{"formula": "orthorhombic Cu6Au5Zn", "sg": "No. 71", "xc": "DFT (r2SCAN)", "R at λ = 450 nm [%]": 52, "R at λ = 550 nm [%]": 64, "R at λ = 633 nm [%]": 78, "R at λ = 650 nm [%]": 81}
{"formula": "monoclinic NaCa2PbCl8", "sg": "No. 10", "xc": "hybrid DFT (HSE06)", "calculated band gap [eV]": 0.83}
{"formula": "Fr2Mg3F8", "sg": "C2/m", "xc": "DFT (r2SCAN)", "b-axis electron effective mass [mₑ]": 0.39, "electron mass 2° off the c-axis [mₑ]": 0.42, "electron effective mass m* along a direction tilted 2° from the reciprocal axis a* [mₑ]": 0.78}
{"formula": "orthorhombic Cm2Se2S", "sg": "No. 63", "xc": "r2SCAN+rVV10 shifted to the HSE06 gap", "calculated onset–gap separation (E_onset − E_gap) [eV]": 1.11, "optical absorption edge at 10 μm⁻¹ (direct transitions only) [eV]": 2.70, "direct absorption coefficient at 589 nm [per μm]": 1.5, "theoretical maximum power conversion efficiency of a 0.5 μm thick solar cell from direct absorption [%]": 8.3}
{"formula": "trigonal LiTlZrF6", "sg": "No. 163", "xc": "r2SCAN shifted to the HSE06 gap", "optical absorption edge at 1 μm⁻¹ (direct transitions only) [eV]": 6.85, "calculated onset–gap separation (E_onset − E_gap) [eV]": 0.15, "optical absorption edge at 10 μm⁻¹ (direct transitions only) [eV]": 6.87, "direct absorption coefficient at 589 nm [per μm]": 0.00, "theoretical maximum power conversion efficiency of a 0.5 μm thick solar cell from direct absorption [%]": 0.0}
{"formula": "Y4AgBiS8", "sg": "R3m", "xc": "r2SCAN+rVV10", "EFG tensor eigenvalue Vzz for Ag [×10²¹ V/m²]": -1.06, "EFG asymmetry parameter η at the Ag site": 0.00, "EFG tensor eigenvalue Vzz for Bi [×10²¹ V/m²]": -1.40, "EFG asymmetry parameter η at the Bi site": 0.00, "magnitude of CQ(Bi) [MHz]": 14.2, "highest nuclear quadrupole resonance frequency of bismuth [MHz]": 2.37}
{"formula": "GeNF", "sg": "Cmc21", "xc": "r2SCAN+rVV10", "in-plane conduction-band effective mass [mₑ]": 0.28, "n-type DOS effective mass [mₑ]": 0.38, "effective DOS Nc (T = 300 K) [cm^-3]": 5.9e+18, "energy offset of the second conduction band from the first [eV]": 1.69, "hole eff. mass [mₑ]": 1.8, "hole mass mh along the layers [mₑ]": 1.4}
{"formula": "monoclinic Ca4FeAl5Si6O24(OH)2", "sg": "No. 6", "xc": "r2SCAN+U", "average Bader volume per Ca atom [Å3]": 12.1, "average Bader volume per Fe atom [Å3]": 7.8, "average Bader volume per Al atom [Å3]": 3.2, "average Bader volume per H atom [Å3]": 1.9, "average Bader volume per Si atom [Å3]": 2.8, "average Bader volume per O atom [Å3]": 14.0}
{"formula": "Na2NiAlF7 weberite", "xc": "r2SCAN+U", "bulk modulus B [GPa]": 73}
{"formula": "monoclinic MgCd2OsO6", "sg": "No. 14", "xc": "DFT (r2SCAN)", "enthalpy of formation [eV per atom]": -1.56}
{"formula": "orthorhombic Ba2Zn3Al", "sg": "No. 69", "xc": "DFT (r2SCAN)", "small-sphere absorption in water over the 400–700 nm range [μm²/μm³]": 32, "small-sphere absorption in water over the 700–1350 nm range [μm²/μm³]": 6.1}
{"formula": "tetragonal LaPdIn4Ga2", "sg": "No. 123", "xc": "DFT (r2SCAN)", "cell volume per atom [Å³ per atom]": 22.8}